Calculated properties

Compound; Space group; Method; Averaged Sn self-IFC [N/m]; Averaged O self-IFC [N/m]; Averaged Se self-IFC [N/m]; Averaged Cl self-IFC [N/m]
SnO2Se2Cl8; C2/c, monoclinic; r2SCAN+rVV10; 282; 243; 359; 83